Simulation summary

scalar-relativistic PBE0 predicts that an isolated neutral S–Mo atom pair (pair energy minus the sum of the isolated-atom energies, lowest state found) (remark: not checked against measurements) has an E_int at R = 1.8 Å of -1.700 eV and an E_int at R = 2 Å of -3.435 eV. scalar-relativistic MP2 gives an isolated neutral Be–Ni atom pair (pair energy minus the sum of the isolated-atom energies, lowest state found) (remark: not checked against measurements) an E_int at R = 0.35 Å of 635.2 eV, an E_int at R = 0.4 Å of 451.2 eV, an E_int at R = 0.45 Å of 330.5 eV, an E_int at R = 0.5 Å of 245.8 eV, an E_int at R = 0.6 Å of 136.7 eV and an E_int at R = 0.7 Å of 75.38 eV. scalar-relativistic CCSD(T) gives an isolated neutral Mo–Pt atom pair (pair energy minus the sum of the isolated-atom energies, lowest state found) (remark: not checked against measurements; lacks spin-orbit coupling, which matters here) an E_int at R = 1.8 Å of 1.173 eV, an E_int at R = 2 Å of -2.244 eV and an E_int at R = 2.2 Å of -3.028 eV. scalar-relativistic MP2 gives an isolated neutral C–Ru atom pair (pair energy minus the sum of the isolated-atom energies, lowest state found) (remark: not checked against measurements) an E_int at R = 1 Å of 24.20 eV, an E_int at R = 1.1 Å of 9.557 eV and an E_int at R = 1.2 Å of 1.112 eV. scalar-relativistic PBE0 gives an isolated neutral H–K atom pair (pair energy minus the sum of the isolated-atom energies, lowest state found) (remark: not checked against measurements) an E_int at R = 0.25 Å of 335.2 eV, an E_int at R = 0.3 Å of 238.9 eV, an E_int at R = 0.35 Å of 174.2 eV, an E_int at R = 0.4 Å of 128.6 eV, an E_int at R = 0.45 Å of 95.93 eV and an E_int at R = 0.5 Å of 72.34 eV. scalar-relativistic r²SCAN predicts that an isolated neutral Sn–Pb atom pair (pair energy minus the sum of the isolated-atom energies, lowest state found) (remark: not checked against measurements) has an E_int at R = 0.4 Å of 8873.2 eV, an E_int at R = 0.45 Å of 6225.6 eV, an E_int at R = 0.5 Å of 4524.6 eV, an E_int at R = 0.6 Å of 2554.3 eV, an E_int at R = 0.7 Å of 1485.8 eV and an E_int at R = 0.8 Å of 894.9 eV. scalar-relativistic LDA gives a neutral Br atom interacting with a second neutral Br atom in vacuum (pair energy minus the sum of the isolated-atom energies, lowest state found) (remark: not checked against measurements) an E_int at R = 2.2 Å of -3.111 eV. scalar-relativistic MP2 gives an isolated neutral F–Al atom pair (pair energy minus the sum of the isolated-atom energies, lowest state found) (remark: not checked against measurements) an E_int at R = 0.8 Å of 76.05 eV, an E_int at R = 0.9 Å of 41.07 eV, an E_int at R = 1 Å of 19.87 eV, an E_int at R = 1.1 Å of 7.458 eV, an E_int at R = 1.2 Å of 0.327 eV and an E_int at R = 1.3 Å of -3.668 eV. scalar-relativistic PBE0 gives an isolated neutral As–Xe atom pair (pair energy minus the sum of the isolated-atom energies, lowest state found) (remark: not checked against measurements) an E_int at R = 0.7 Å of 872.9 eV, an E_int at R = 0.8 Å of 532.7 eV, an E_int at R = 0.9 Å of 331.5 eV, an E_int at R = 1 Å of 214.3 eV, an E_int at R = 1.1 Å of 143.6 eV and an E_int at R = 1.2 Å of 98.45 eV. scalar-relativistic ωB97M-V gives an isolated neutral Kr–Pb atom pair (pair energy minus the sum of the isolated-atom energies, lowest state found) (remark: not checked against measurements) an E_int at R = 0.35 Å of 10077.8 eV, an E_int at R = 0.4 Å of 6967.0 eV, an E_int at R = 0.45 Å of 4908.7 eV, an E_int at R = 0.5 Å of 3501.6 eV, an E_int at R = 0.6 Å of 1906.7 eV and an E_int at R = 0.7 Å of 1121.9 eV. scalar-relativistic CCSD(T) gives an isolated neutral Cd–Bi atom pair (pair energy minus the sum of the isolated-atom energies, lowest state found) (remark: not checked against measurements; lacks spin-orbit coupling, which matters here) an E_int at R = 1.2 Å of 147.3 eV, an E_int at R = 1.3 Å of 95.94 eV, an E_int at R = 1.4 Å of 62.56 eV, an E_int at R = 1.5 Å of 41.04 eV, an E_int at R = 1.6 Å of 27.05 eV and an E_int at R = 1.8 Å of 11.83 eV. scalar-relativistic ωB97M-V gives an isolated neutral Ir–Tl atom pair (pair energy minus the sum of the isolated-atom energies, lowest state found) (remark: not checked against measurements; lacks spin-orbit coupling, which matters here) an E_int at R = 1.2 Å of 149.6 eV, an E_int at R = 1.3 Å of 97.10 eV, an E_int at R = 1.4 Å of 62.91 eV, an E_int at R = 1.5 Å of 40.51 eV, an E_int at R = 1.6 Å of 25.80 eV and an E_int at R = 1.8 Å of 9.751 eV.